Simulation summary

We ran a collision-limit estimate on ωB97M-V//PBE0-D3(BJ) on the gas-phase reaction BCl2(acac) → BCl2 + acac (acac: acetylacetonato) (remark: not checked against measurements) and found that its log10(k∞,max/s⁻¹) at 200 °C is -41.5, its log10(k∞,max/s⁻¹) at 300 °C is -30.6 and its log10(k∞,max/s⁻¹) at 400 °C is -22.9.